[HSE06] tetragonal BaCuS₂ (P4/mmm): cell volume per atom = 24.2 Å3/atom